| Compound | Symmetry | System | Method | Volume [Å³/atom] |
|---|---|---|---|---|
| ordered In$_{0.2}$Al$_{0.8}$P$_{0.4}$As$_{0.6}$ | I$\bar{4}$m2 | - | LDA | 22 |
| TeS | P1 | at 1 GPa | PBEsol | 25 |